Simulation summary

ordered Ga0.5Al0.5Ge0.5Si0.5As [P3m1]
functional: DFT-r2SCAN
maximum directional lattice thermal conductivity at room temperature from the Boltzmann transport equation with r2SCAN: 49.82 W m⁻¹ K⁻¹

α-As2Te3 [C2/m], temperature: 300
functional: r2SCAN+rVV10
maximum directional lattice thermal conductivity at room temperature from the Boltzmann transport equation with r2SCAN: 2.24 W m⁻¹ K⁻¹
isotropic average of the lattice thermal conductivity tensor at room temperature without isotopic disorder (phonon Boltzmann equation, r2SCAN meta-GGA): 1.27 W m⁻¹ K⁻¹
relative weight of four-phonon processes in the scattering of heat-conducting phonons at room temperature (r2SCAN Boltzmann transport): 9.7 %
MFP below which phonons contribute 50% of κ_lat at room temperature (r²SCAN, BTE): 10.5 nm
r2SCAN phonon thermal conductivity in the a direction at room temperature from Boltzmann transport theory: 0.60 W m⁻¹ K⁻¹
b-axis κl at room temperature obtained by solving the BTE with the r²SCAN functional: 2.24 W m⁻¹ K⁻¹
experiment: thermal conductivity = 2.5 W/(m K) (298 K)

AlScO3 [R3m], temperature: 300, grain: 20
functional: DFT-r2SCAN
maximum directional lattice thermal conductivity at room temperature from the Boltzmann transport equation with r2SCAN: 22.58 W m⁻¹ K⁻¹
isotropic average of the lattice thermal conductivity tensor at room temperature without isotopic disorder (phonon Boltzmann equation, r2SCAN meta-GGA): 21.27 W m⁻¹ K⁻¹
relative weight of four-phonon processes in the scattering of heat-conducting phonons at room temperature (r2SCAN Boltzmann transport): 4.0 %
MFP below which phonons contribute 50% of κ_lat at room temperature (r²SCAN, BTE): 57.1 nm
r2SCAN phonon thermal conductivity in the a direction at room temperature from Boltzmann transport theory: 22.58 W m⁻¹ K⁻¹
b-axis κl at room temperature obtained by solving the BTE with the r²SCAN functional: 22.58 W m⁻¹ K⁻¹

InBiSi2Te6 [R3], temperature: 300
functional: r2SCAN+rVV10
maximum directional lattice thermal conductivity at room temperature from the Boltzmann transport equation with r2SCAN: 2.22 W m⁻¹ K⁻¹
isotropic average of the lattice thermal conductivity tensor at room temperature without isotopic disorder (phonon Boltzmann equation, r2SCAN meta-GGA): 1.75 W m⁻¹ K⁻¹
relative weight of four-phonon processes in the scattering of heat-conducting phonons at room temperature (r2SCAN Boltzmann transport): 6.0 %
MFP below which phonons contribute 50% of κ_lat at room temperature (r²SCAN, BTE): 54.3 nm
r2SCAN phonon thermal conductivity in the a direction at room temperature from Boltzmann transport theory: 2.22 W m⁻¹ K⁻¹
b-axis κl at room temperature obtained by solving the BTE with the r²SCAN functional: 2.22 W m⁻¹ K⁻¹

ordered BeTe0.25Se0.75 [P-43m], temperature: 300, grain: 20
functional: r2SCAN+rVV10
maximum directional lattice thermal conductivity at room temperature from the Boltzmann transport equation with r2SCAN: 49.63 W m⁻¹ K⁻¹
isotropic average of the lattice thermal conductivity tensor at room temperature without isotopic disorder (phonon Boltzmann equation, r2SCAN meta-GGA): 76.91 W m⁻¹ K⁻¹
relative weight of four-phonon processes in the scattering of heat-conducting phonons at room temperature (r2SCAN Boltzmann transport): 5.9 %
MFP below which phonons contribute 50% of κ_lat at room temperature (r²SCAN, BTE): 143.8 nm
r2SCAN phonon thermal conductivity in the a direction at room temperature from Boltzmann transport theory: 49.63 W m⁻¹ K⁻¹
b-axis κl at room temperature obtained by solving the BTE with the r²SCAN functional: 49.63 W m⁻¹ K⁻¹

Se3S [P3121], temperature: 300
functional: r2SCAN+rVV10
maximum directional lattice thermal conductivity at room temperature from the Boltzmann transport equation with r2SCAN: 3.06 W m⁻¹ K⁻¹
isotropic average of the lattice thermal conductivity tensor at room temperature without isotopic disorder (phonon Boltzmann equation, r2SCAN meta-GGA): 1.50 W m⁻¹ K⁻¹
relative weight of four-phonon processes in the scattering of heat-conducting phonons at room temperature (r2SCAN Boltzmann transport): 10.0 %
MFP below which phonons contribute 50% of κ_lat at room temperature (r²SCAN, BTE): 11.3 nm
r2SCAN phonon thermal conductivity in the a direction at room temperature from Boltzmann transport theory: 0.70 W m⁻¹ K⁻¹
b-axis κl at room temperature obtained by solving the BTE with the r²SCAN functional: 0.70 W m⁻¹ K⁻¹

Al2W3P2O8S6 [P321], temperature: 300
functional: r2SCAN+rVV10
maximum directional lattice thermal conductivity at room temperature from the Boltzmann transport equation with r2SCAN: 31.52 W m⁻¹ K⁻¹
isotropic average of the lattice thermal conductivity tensor at room temperature without isotopic disorder (phonon Boltzmann equation, r2SCAN meta-GGA): 22.12 W m⁻¹ K⁻¹
relative weight of four-phonon processes in the scattering of heat-conducting phonons at room temperature (r2SCAN Boltzmann transport): 18.7 %
MFP below which phonons contribute 50% of κ_lat at room temperature (r²SCAN, BTE): 144.1 nm
r2SCAN phonon thermal conductivity in the a direction at room temperature from Boltzmann transport theory: 31.52 W m⁻¹ K⁻¹
b-axis κl at room temperature obtained by solving the BTE with the r²SCAN functional: 31.52 W m⁻¹ K⁻¹

Sn2Ca6NF [Fm-3m]
functional: DFT-r2SCAN
maximum directional lattice thermal conductivity at room temperature from the Boltzmann transport equation with r2SCAN: 3.48 W m⁻¹ K⁻¹

Cs2HgZn2SnTe6 [C2/c], temperature: 300
functional: r2SCAN+rVV10
maximum directional lattice thermal conductivity at room temperature from the Boltzmann transport equation with r2SCAN: 0.38 W m⁻¹ K⁻¹
isotropic average of the lattice thermal conductivity tensor at room temperature without isotopic disorder (phonon Boltzmann equation, r2SCAN meta-GGA): 0.33 W m⁻¹ K⁻¹
relative weight of four-phonon processes in the scattering of heat-conducting phonons at room temperature (r2SCAN Boltzmann transport): 22.2 %
MFP below which phonons contribute 50% of κ_lat at room temperature (r²SCAN, BTE): 17.3 nm
r2SCAN phonon thermal conductivity in the a direction at room temperature from Boltzmann transport theory: 0.38 W m⁻¹ K⁻¹
b-axis κl at room temperature obtained by solving the BTE with the r²SCAN functional: 0.37 W m⁻¹ K⁻¹

K2ZnV2O7 [P-421m], temperature: 300
functional: r2SCAN+rVV10
maximum directional lattice thermal conductivity at room temperature from the Boltzmann transport equation with r2SCAN: 1.22 W m⁻¹ K⁻¹
isotropic average of the lattice thermal conductivity tensor at room temperature without isotopic disorder (phonon Boltzmann equation, r2SCAN meta-GGA): 1.04 W m⁻¹ K⁻¹
relative weight of four-phonon processes in the scattering of heat-conducting phonons at room temperature (r2SCAN Boltzmann transport): 21.6 %
MFP below which phonons contribute 50% of κ_lat at room temperature (r²SCAN, BTE): 10.7 nm
r2SCAN phonon thermal conductivity in the a direction at room temperature from Boltzmann transport theory: 1.22 W m⁻¹ K⁻¹
b-axis κl at room temperature obtained by solving the BTE with the r²SCAN functional: 1.22 W m⁻¹ K⁻¹

BeMgS2 [I-42d], temperature: 300
functional: r2SCAN+rVV10
maximum directional lattice thermal conductivity at room temperature from the Boltzmann transport equation with r2SCAN: 25.50 W m⁻¹ K⁻¹
isotropic average of the lattice thermal conductivity tensor at room temperature without isotopic disorder (phonon Boltzmann equation, r2SCAN meta-GGA): 24.98 W m⁻¹ K⁻¹
relative weight of four-phonon processes in the scattering of heat-conducting phonons at room temperature (r2SCAN Boltzmann transport): 5.7 %
MFP below which phonons contribute 50% of κ_lat at room temperature (r²SCAN, BTE): 94.0 nm
r2SCAN phonon thermal conductivity in the a direction at room temperature from Boltzmann transport theory: 25.50 W m⁻¹ K⁻¹
b-axis κl at room temperature obtained by solving the BTE with the r²SCAN functional: 25.50 W m⁻¹ K⁻¹

IrP2 [P21/c], temperature: 300
functional: DFT-r2SCAN
maximum directional lattice thermal conductivity at room temperature from the Boltzmann transport equation with r2SCAN: 53.71 W m⁻¹ K⁻¹
isotropic average of the lattice thermal conductivity tensor at room temperature without isotopic disorder (phonon Boltzmann equation, r2SCAN meta-GGA): 51.60 W m⁻¹ K⁻¹
relative weight of four-phonon processes in the scattering of heat-conducting phonons at room temperature (r2SCAN Boltzmann transport): 1.4 %
MFP below which phonons contribute 50% of κ_lat at room temperature (r²SCAN, BTE): 288.9 nm
r2SCAN phonon thermal conductivity in the a direction at room temperature from Boltzmann transport theory: 46.30 W m⁻¹ K⁻¹
b-axis κl at room temperature obtained by solving the BTE with the r²SCAN functional: 53.71 W m⁻¹ K⁻¹